DFT results

Ga4As3N (P-43m, no. 215)
functional: G0W0 from HSE06 with spin-orbit coupling
E_inv (G0W0, negative for inverted bands): 0.29 eV
energy margin of the topological classification (G0W0): 0.29 eV
lasting inversion energy from one-shot GW: 0.29 eV

LaYO3 (Ibca)
functional: r²SCAN
volume: 16.6 Å³ per atom